Computed values

## GaAgSr [#62]
r2SCAN results
reflectance trough wavelength: 700 nm
dip reflectance: 53 %

## RhNi2Mg6 [#71]
r2SCAN results
reflectance trough wavelength: 460 nm
dip reflectance: 49 %

## Cu2LaSi2 [#139]
r2SCAN results
reflectance trough wavelength: 570 nm
dip reflectance: 45 %

## InAu2Er2 [#127]
r2SCAN results
reflectance trough wavelength: 480 nm
dip reflectance: 45 %

## YCoNiB2 [I-4m2]
r2SCAN results
reflectance trough wavelength: 520 nm
dip reflectance: 42 %

## BaCu2Ga [R-3m]
r2SCAN results
reflectance trough wavelength: 400 nm
dip reflectance: 24 %

## La3SrBa4Te8 [#166]
r2SCAN+rVV10 results
reflectance trough wavelength: 720 nm
dip reflectance: 8 %

## GaZr5 [#123]
r2SCAN results
reflectance trough wavelength: 460 nm
dip reflectance: 49 %

## Al2Au3Ag3 [#189]
r2SCAN results
reflectance trough wavelength: 570 nm
dip reflectance: 65 %

## Mg4Au3 [R-3m]
r2SCAN results
reflectance trough wavelength: 600 nm
dip reflectance: 71 %

## Sc2Rh4Ir2B [I4/mmm]
r2SCAN results
reflectance trough wavelength: 600 nm
dip reflectance: 44 %

## Pd3Y [#194]
r2SCAN results
reflectance trough wavelength: 710 nm
dip reflectance: 45 %